AsBaHMg (Pmn21, No. 31) by r2SCAN => density ρ 4.42 g/cm³, cohesive energy Ec 3.23 eV/atom